DFT results

non-crystalline In-Ga oxide of metal composition In:Ga = 2:1, Ga atom (bonded to 5 O at 1.88 to 2.22 Å), defect-free, quenched sample 1 by r2SCAN with semicore states (remark: such values missed their lab check; a learned potential made the glass) => ⁷¹Ga QCC (C_Q) -24.3 MHz